Calculated properties

[HSE06] SiO2/Si0.75Ge0.25(110) strained to Si, Si dangling bond (backed by three Si, a centre of the Pb family) near the interface, 0.8 Å deep in Si0.75Ge0.25, measured from interface 2 (remark: one site in one model; this method failed its lab check on Si and SiC): ε(0/-1) − E_VBM, Si0.75Ge0.25 = 0.85 eV
[r²SCAN] O vacancy with added H near the interface of HfO2/SiO2 on Si0.75Ge0.25(001) strained to Si, on the amorphous SiO2 side, 0.1 Å from interface 1 between SiO2 and the top (001) face of Si0.75Ge0.25 (remark: one site in one model; a metastable level in HSE06; the same calculation in HSE06 missed its lab check): ε(+1/0) − E_VBM, Si0.75Ge0.25 = 0.41 eV, ε(0/-1) − E_VBM, Si0.75Ge0.25 = 0.35 eV
[HSE06] a Si vacancy near the interface of pseudomorphic Si0.75Ge0.25 on Si(001), 0.7 Å into the Si0.75Ge0.25 from interface 1, at a site bonded to 1 Ge + 3 Si (remark: one site in one model; one charge is only metastable; this method missed its lab check): ε(+2/+1) − E_VBM, Si0.75Ge0.25 = -0.21 eV, EC − Et (+2/+1, Si0.75Ge0.25) = 1.12 eV, (+2/+1) charge transition level above the Si VBM = 0.05 eV, trap level depth Ec − Et for the +2/+1 transition, relative to Ec of silicon = 1.08 eV, ε(+1/0) − E_VBM, Si0.75Ge0.25 = -0.14 eV, EC − Et (+1/0, Si0.75Ge0.25) = 1.05 eV